[vdW-DF2] Sn2TiS6 (C2/m): volume = 24 Å³/atom
[TM] HgScOSe (C2/m): electron effective mass = 1.09 m_e